With rev-vdW-DF2, we obtain for decomposition of surface-bound cyclo[C(C(CH2)2)CH(O)CHC(C)CHCH] to adsorbed cyclo[C(C(CH)(CH2))CH(O)CHC(C)CHCH] and adsorbed H over Ru(0001) (remark: not checked against measurements) a reaction energy E_rxn, non-interacting separate adsorbates of 0.25 eV.
With r2SCAN+rVV10//rev-vdW-DF2, we obtain for the reaction CH3CCH* → CH3CC* + H* on Mo(321) (remark: not checked against measurements) a reaction energy E_rxn, non-interacting separate adsorbates of -0.40 eV.